scalar-relativistic r2SCAN run on isolated system of one neutral sodium atom and one neutral aluminum atom, zero of energy at infinitely separated atoms, lowest electronic state obtained (remark: not checked against measurements) finished: interaction energy at a separation of 0.1 Å = 10696.1 eV, interaction energy at a separation of 0.125 Å = 7513.7 eV, interaction energy at a separation of 0.15 Å = 5556.7 eV, interaction energy at a separation of 0.2 Å = 3321.6 eV, interaction energy at a separation of 0.25 Å = 2109.4 eV, interaction energy at a separation of 0.3 Å = 1397.0 eV
PBE0-D3(BJ) run on gaseous [B(NH2)3]2 finished: dipole moment = 1.63 D, E(HOMO) = -6.12 eV, theoretical HOMO-LUMO energy gap = 5.71 eV, zero-point energy (ZPE) = 445.0 kJ/mol, standard entropy S° at 298 K = 484 J/(mol K), harmonic vibrational frequency of the most intense IR band = 1417 1/cm
PBE0-D3(BJ)//ωB97X-D3(BJ) run on gas-phase EI fragmentation pathway RuBr2(CO)3 + e⁻ → RuBr(CO)3 + Br⁺ + 2e⁻ (remark: not checked against measurements) finished: thermochemical threshold E_th(0 K) = 14.27 eV
optB88-vdW//rev-vdW-DF2 run on the reaction Rh(acac)(CO)2* → Rh(CH3C(O)CHC(CH2)O)(CO)2* + H* on Si-terminated MnP-type RhSi(011) (axes b < a < c), acac: acetylacetonate (remark: this method puts whole depositions too far uphill) finished: ΔE_rxn (species adsorbed separately) = -0.18 eV
r2SCAN+rVV10 run on methylated silica glass (SiCOH) with equal numbers of methyl groups and Si atoms (simulation cell Si22C22O33H66), reaction Si-CH3 + NH3 → Si-NH2 + CH4 of one molecule with one Si-CH3 bond, reaction product from one 1.84 Å bond picked for low TS energy, with 3 O and 1 C on the attacked Si and 3 H and 1 Si on the leaving C, whose other bonds made 110°, 111° and 113° with the reacting bond (remark: the glass is a bond-switching model) finished: net Bader charge of the silicon atom under attack = 3.23 e, q_Bader(N of the molecule) = -1.63 e
PBE0-D3(BJ) on r2SCAN+rVV10 geometries run on organosilicate glass (SiCOH) with two methyl groups to three Si (modelled as Si27C18O45H54), reaction Si-O + CH3OH → Si-OCH3 + H-O of one molecule with one Si-O bond, at one 1.62 Å bond picked as typical, with the attacked Si bonded to 4 O, and the leaving O to 2 Si at an angle of 145° to the bond (remark: not checked against measurements; the glass is a bond-switching model) finished: E(pre-reaction complex) − E(empty glass) − E(free molecule) = -0.49 eV
r²SCAN run on non-crystalline In–Ga–Zn oxide with [In]:[Ga]:[Zn] = 1:3:6, O atom (bonded to 1 In and 3 Zn; 3.40 Å from the defect) at an O vacancy holding one H (charge +1; as H on metal; the missing O was bonded to 1 In, 1 Ga and 2 Zn; nearest metals Ga at 1.9 Å, Zn at 2.0 Å, Zn at 2.4 Å, In at 2.8 Å and Zn at 3.6 Å) (remark: not checked against measurements; a learned potential made the glass; without the cell's charged background, about 0.2 eV higher per unit of positive charge; with the core hole its sign may differ) finished: initial-state O 1s binding energy relative to the average for oxygen in the defect-free film = 0.61 eV, initial-state chemical shift of the O 1s XPS binding energy from the same atom's defect-free value = 0.14 eV
HSE run on substitutional N at the O site in a-InGaZnO with In:Ga:Zn = 5:1:6, at the oxygen site bound to zinc at 1.90 and 1.93 Å and to indium at 2.09 Å before defect formation (remark: a learned potential made the glass; not checked against measurements, and a related check on crystals missed; a single hole may be bound too weakly; one site in one model) finished: donor ionization energy (+/0) = 0.78 eV, (0/-) level's depth below the conduction band minimum = 0.52 eV, (+/0) level relative to the valence band maximum = 1.44 eV, acceptor ionization energy (0/-) = 1.70 eV